KGe2VO6 (C2/c) / r²SCAN+U / heat of formation: -2.1 eV/atom